CoGa2Se4 [I-42m] (-0.75% biaxial strain in the (001) plane) was studied in HISS, where its calculated band gap equals 2.83 eV.
ZrNbPd2Ga2 [Pm] was studied in HISS, where its calculated band gap equals 0.00 eV.
ZnAl4Sb4S [R3m] (+1.12% shear strain between [0001] and [1-100]) was studied in HISS, where its calculated band gap equals 1.37 eV.
ordered Hf0.5Ti0.5Au [P4mm] was studied in r2SCAN, where its calculated band gap equals 0.00 eV.